Simulation summary

## amorphous SiO2 surface carrying 4.1 × 10¹⁴ OH/cm², band of the Mo-Cl stretch of Cl bonded to Mo (mixed with the Mo-O stretch of OH bonded to Mo and Si; 2 modes per cell) at the reacting site before the step O-H* + O-MoCl4* → (O)2MoCl3* + HCl (earlier: MoCl5 binds at O-H and loses Cl as HCl), 1.5 nm² surface cell
rev-vdW-DF2 results
remark: not checked against measurements; one small patch, and a learned potential made the glass; less sure, as it couples to atoms that were held
infrared intensity per cell for polarization perpendicular to the surface: 68 km/mol

## pristine Si(100) in the p(2×2) asymmetric-dimer structure, band of the rock of CH3 bonded to N (mixed with the rock of CH3 bonded to C; the lower in wavenumber of 2 such; 7 modes per cell) at the reacting site after the step Hf(NEtMe)4 → Hf(NEtMe)3* + NEtMe*, 1.2 nm² surface cell
PBEsol results
remark: not checked against measurements; the product may have lower forms
infrared intensity per cell for polarization perpendicular to the surface: 5.8 km/mol

## β-Si3N4(0001) (NH2: 6.0 nm⁻², NH: 6.0 nm⁻²), band of the N-H stretch of hydrogen-bonded NH bonded to two B and Si (one mode per cell) at the reacting site after the step N-H* + B2H6 → N-B2H5* + H2, 1.5 nm² surface cell
PBEsol results
remark: not checked against measurements; the product may have lower forms
infrared intensity per cell for polarization perpendicular to the surface: 89 km/mol